Simulation summary

[one-shot HSE06 on r²SCAN+rVV10 orbitals and geometries] isolated slab with 8 metal-atom layers built from bulk ferroelectric Pca21 Hf0.5Zr0.5O2 in the (011) orientation, 1 × (F⁻ adsorbate on the positive side, substitutional F at an O site on the negative side) per 37 Å² cell, Hf and Zr occupying alternate planes, polar along c (remark: not checked against measurements; rough, as the bare film leaves this phase): energy change relative to the clean slab per surface charge pair added, with HF uptake and H2O release (negative if favourable) = -1.831 eV
[PBEsol on r²SCAN+rVV10 geometries] isolated slab with 8 metal-atom layers built from bulk ferroelectric Pca21 HfO2 in the (011) orientation, P ∥ c, 1 H2O(ads) per face and 1 H⁺ transferred (+ face → − face) per 37 Å² cell (remark: not checked against measurements; rough, as the bare film leaves this phase): energy change per cell on H2O uptake, relative to the bare film (negative if favourable) = -2.603 eV
[r²SCAN on r²SCAN+rVV10 geometries] isolated slab with 8 metal-atom layers built from bulk ferroelectric Pca21 ZrO2 in the (011) orientation, bulk P along [001], HF surface density of 1 per 38 Å² on each of the two faces (remark: not checked against measurements; includes the effect of the field from its faces' net charge; it may have no barrier to the lower form; rough, as the bare film leaves this phase; only metastable): E_ads per HF on the clean slab (negative if exothermic) = -1.545 eV